Computed values

Within transition-state theory with Eckart tunneling on PW6B95-D3(BJ)//ωB97X-D3(BJ), the homogeneous gas-phase protolytic reaction between TiF4 and H2O2 producing Ti(OOH)F3 and HF (remark: the same calculation in ωB97M-V missed its lab check on rates) is found to have a log10 of the high-pressure-limit rate constant (cm³ molecule⁻¹ s⁻¹) at 100 °C of -18.3, a log10 of the high-pressure-limit rate constant (cm³ molecule⁻¹ s⁻¹) at 200 °C of -17.4, a log10 of the high-pressure-limit rate constant (cm³ molecule⁻¹ s⁻¹) at 300 °C of -16.8 and a log10 of the high-pressure-limit rate constant (cm³ molecule⁻¹ s⁻¹) at 400 °C of -16.3.

The etch step *MoF3 + *F → MoF4(g) (the Mo is an adatom, and takes F from the terrace) on Mo(110) whose terrace holds 0.9 F atoms per nm² (lateral cell area of 1.12 nm²) was studied in r2SCAN+rVV10 (remark: a structure isn't fully relaxed), where its zero-point energy correction to the barrier height equals -0.01 eV.